| Crystal | System | Method | Remark | Result |
|---|---|---|---|---|
| OH-covered wurtzite ZnO(0001) with 5.6 bridging OH groups per nm² | reaction O-H* + Sn(iPr)(NMe2)3 → O-Sn(iPr)(NMe2)2* + HNMe2 (first ligand exchange), surface supercell of 1.08 nm² | r2SCAN+rVV10 | the polar slab has an unscreened field | Bader charge of the reacting H atom at the transition state 0.55 e; Bader charge of the reacting Sn atom at the transition state 2.19 e; Bader charge of the reacting N atom at the transition state -1.20 e |
| hydroxylated monoclinic ZrO₂(001) with 7.5×10¹⁴ cm⁻² bridging OH groups | reaction O-H* + ZrCp(NMe2)3 → O-Zr(C5H5)(NMe2)2* + HNMe2 (first ligand exchange), surface supercell of 1.07 nm² | r2SCAN+rVV10 | - | Bader charge of the reacting H atom at the transition state 0.56 e; Bader charge of the reacting Zr atom at the transition state 2.38 e; Bader charge of the reacting N atom at the transition state -1.21 e |
| bare (110) face of molybdenum | reaction MoCp2H2 → MoH(C5H5)2* + H* (MoCp2H2 = bis(cyclopentadienyl)dihydridomolybdenum) at a full inhibitor layer of bis(dimethylamino)dimethylsilane (bound by SiMe2(NMe2)2 → SiC6H17N2* + ½ H2; 2.0 per nm²), less one molecule per cell,, supercell area of 1.54 nm² | r2SCAN+rVV10 | - | Bader charge of the reacting H atom at the transition state -0.46 e |
| otherwise H-covered GaN(0001) | reaction NH2* + H* → NH3(g) (recombinative desorption) at two neighbouring top atoms (Ga-NH2 and Ga-H), H on three top atoms in four, 1.05 nm² cell | r2SCAN+rVV10 | the surface rearranged as it relaxed | Bader charge of the reacting H atom at the transition state 0.12 e; Bader charge of the reacting N atom at the transition state -1.21 e |
| amorphous Si₃N₄ surface with 4.3 NH₂ nm⁻² and 4.3 NH nm⁻² | reaction N-H* + HfI4 → N-HfI3* + HI at a full inhibitor layer of butanal (bound by butanal → C4H8O*; 0.9 per nm²), supercell area of 1.16 nm² | r2SCAN+rVV10 | one patch of a glass that a learned potential made; the slab has a lower form | Bader charge of the reacting H atom at the transition state 0.48 e; Bader charge of the reacting Hf atom at the transition state 2.24 e; Bader charge of the reacting I atom at the transition state -0.72 e |
| O-terminated TiN(111) with 1 ML O on the sites of the next N layer and H on 1/3 of the O atoms | reaction O-H* + MoOCl4 → O-MoOCl3* + HCl, supercell area of 0.93 nm² | r2SCAN+rVV10 | - | Bader charge of the reacting H atom at the transition state 0.35 e; Bader charge of the reacting Mo atom at the transition state 2.23 e; Bader charge of the reacting Cl atom at the transition state -0.34 e |
| hydroxylated m-HfO₂(1̄11) with 2.3 terminal and 2.3 bridging OH groups per nm² | reaction O-H* + Hf(NEtMe)4 → O-Hf(NEtMe)3* + HNEtMe (first ligand exchange), surface supercell of 1.31 nm² | r2SCAN+rVV10 | - | Bader charge of the reacting H atom at the transition state 0.58 e; Bader charge of the reacting Hf atom at the transition state 2.53 e; Bader charge of the reacting N atom at the transition state -1.23 e |
| a-MoO₃ surface (4.1 OH nm⁻²) representing the native oxide of molybdenum | reaction O-H* + Ru(tmm)(CO)3 → O-Ru(CO)3(tmm·H)* (Ru(tmm)(CO)3 = tricarbonyl(trimethylenemethane)ruthenium) at a full inhibitor layer of (dimethylamino)trimethylsilane (bound by SiMe3(NMe2) + H* → SiC3H9* + C2H7N; 2.7 per nm²), supercell area of 1.46 nm² | r2SCAN+rVV10 | a surface atom is drawn up, over an unknown barrier; an unconfirmed saddle; one patch of a glass that a learned potential made | Bader charge of the reacting H atom at the transition state 0.59 e; Bader charge of the reacting Ru atom at the transition state 0.96 e; Bader charge of the reacting C atom at the transition state -0.13 e |
| disordered RuO₂ layer on Ru(0001), with 3.8 OH per nm² (a model of ruthenium's native oxide) | reaction O-H* + RuO4 → O* and (RuO4·H)*, supercell area of 1.57 nm² | r2SCAN+rVV10 | one patch of a glass that a learned potential made; other bonds change too | Bader charge of the reacting H atom at the transition state 0.63 e |
| bare (111) face of copper | reaction C2H5* → C2H4 + H* at a full inhibitor layer of iodoethane (bound by EtI → C2H5* + I*; 2.7 per nm²), supercell area of 1.48 nm² | r2SCAN+rVV10 | - | Bader charge of the reacting H atom at the transition state -0.15 e |
| amorphous Al2O3 with 7.2 OH per nm² | reaction O-H* + AlMe2(OiPr) → O-AlMe2* + iPrOH (AlMe2(OiPr) = isopropoxodimethylaluminium) at a full inhibitor layer of aniline (bound by aniline + OH* → C6H6N* + H2O; 4.5 per nm²), less one molecule per cell,, 1.11 nm² cell | r2SCAN+rVV10 | an unconfirmed saddle; one patch of a glass that a learned potential made; the slab has a lower form | Bader charge of the reacting H atom at the transition state 0.62 e; Bader charge of the reacting Al atom at the transition state 2.49 e |
| OH-functionalized amorphous InGaZnO₄ (6.9 groups/nm²) | reaction O-H* + BCl3 → O-BCl2* + HCl (first ligand exchange), simulation cell of area 1.16 nm² | r2SCAN+rVV10 | one patch of a glass that a learned potential made; other bonds change too; the saddle covers only part of the step; charges from the smooth valence density | Bader charge of the reacting H atom at the transition state 0.67 e; Bader charge of the reacting B atom at the transition state 2.11 e; Bader charge of the reacting Cl atom at the transition state -0.65 e |
| methyl-functionalized amorphous SiO₂ (model of SiOCH) with 2.8 Si-CH₃/nm² and 1.4 OH/nm² | reaction O-H* + MoO2Br2 → O-MoOBr2(OH)*, supercell area of 1.45 nm² | r2SCAN+rVV10 | one patch of a glass that a learned potential made; the slab may have a lower form | Bader charge of the reacting H atom at the transition state 0.64 e; Bader charge of the reacting Mo atom at the transition state 2.41 e |
| a-Ta₂O₅ slab with 4.7 surface OH per nm² | reaction C2H5O* → C2H4 + O* + H* at a full inhibitor layer of ethanol (bound by EtOH + OH* → C2H5O* + H2O; 4.7 per nm²), supercell area of 1.27 nm² | r2SCAN+rVV10 | one patch of a glass that a learned potential made; the slab has a lower form | Bader charge of the reacting H atom at the transition state 0.44 e |
| a-TiO₂ slab with 4.1 surface OH per nm² | reaction [C4H10O3P]H* + HfCl4 → [C4H10O3P]HfCl3* + HCl at a full inhibitor layer of butylphosphonic acid (bound by BuPO3H2 + OH* → PC4H10O3* + H2O; 3.4 per nm²), less one molecule per cell,, supercell area of 1.46 nm² | r2SCAN+rVV10 | an unconfirmed saddle; one patch of a glass that a learned potential made; the reference layer relaxed to a lower form | Bader charge of the reacting H atom at the transition state 0.47 e; Bader charge of the reacting O atom at the transition state -1.50 e; Bader charge of the reacting Hf atom at the transition state 2.60 e; Bader charge of the reacting Cl atom at the transition state -0.49 e |
| bare (110) face of tungsten | reaction [C4H3N]H* + Hf(NMe2)4 → [C4H3N]Hf(NMe2)3* + HNMe2 (Hf(NMe2)4 = tetrakis(dimethylamido)hafnium) at a full inhibitor layer of pyrrole (bound by pyrrole → C4H4N* + ½ H2; 4.7 per nm²), less one molecule per cell,, supercell area of 1.48 nm² | r2SCAN+rVV10 | - | Bader charge of the reacting H atom at the transition state 0.49 e; Bader charge of the reacting Hf atom at the transition state 2.39 e |
| NH₂/H-terminated AlN(101̄0), with one NH₂ per surface Al and one H per surface N | reaction N-H* + Sn(NMe2)4 → N-Sn(NMe2)3* + HNMe2 (first ligand exchange), surface supercell of 0.93 nm² | r2SCAN+rVV10 | crowded by its periodic images | Bader charge of the reacting H atom at the transition state 0.47 e; Bader charge of the reacting Sn atom at the transition state 2.26 e |
| step-and-terrace 4H-SiC(0001̄) surface, H-covered, with a step height of one bilayer | reaction SiCl2(g) + H* → SiHCl2* (insertion in a surface bond) at a surface Si atom at a step's edge, surface supercell of 2.62 nm² | r2SCAN+rVV10 | - | Bader charge of the reacting H atom at the transition state -0.69 e |
| amorphous WO₃, OH coverage 4.1 nm⁻² (native WOx model) | reaction O-H* + RuO4 → O* and (RuO4·H)*, supercell area of 1.46 nm² | r2SCAN+rVV10 | one patch of a glass that a learned potential made | Bader charge of the reacting H atom at the transition state 0.65 e |
| wurtzite-type CoO(0001) surface with a bridging OH coverage of 5.7 nm⁻² (model of the native oxide of Co) | reaction O-H* + Hf(OiPr)4 → O-Hf(OiPr)3* + iPrOH (Hf(OiPr)4 = tetraisopropoxohafnium), supercell area of 1.40 nm² | r2SCAN+rVV10 | - | Bader charge of the reacting H atom at the transition state 0.62 e; Bader charge of the reacting Hf atom at the transition state 2.72 e |
| β-phase Ga₂O₃(010) surface after hydroxylation, with areal densities of 5.8 nm⁻² for terminal OH and 5.8 nm⁻² for bridging OH | reaction O-H* + GaMe3 → O-GaMe2* + CH4 (first ligand exchange), surface supercell of 1.37 nm² | r2SCAN+rVV10 | - | Bader charge of the reacting H atom at the transition state 0.47 e; Bader charge of the reacting Ga atom at the transition state 1.47 e; Bader charge of the reacting C atom at the transition state -0.46 e |